Calculated properties

DFT (LDA) predicts that wurtzite GaN with 12.5% Zn and 12.5% Ge on the cation sublattice (zero stress, single Ga36Zn6Ge6N48 SQS, homogeneous polarization switching via the nonpolar h-BN-like phase) (remark: not checked against measurements) has a polarisation switching barrier of 443.2 meV per formula unit, an end-point energy difference of the switching path (final minus initial) at fixed dopant arrangement of -0.5 meV per formula unit and a ferroelectric polarization Ps along c, half of the total reversal 2P_s of 136.7 μC/cm².